First-principles data

Crystal, System, Functional, Remark, net atomic charge of H from Bader analysis [e]
interstitial H in amorphous InGaZnO4 (cooled at 3 K/ps), "charge 0, with H bonded to Zn at 1.69 Å, Ga at 2.10 Å, and 2.20 Å from the nearest O", r2SCAN, a learned potential made the glass, -0.14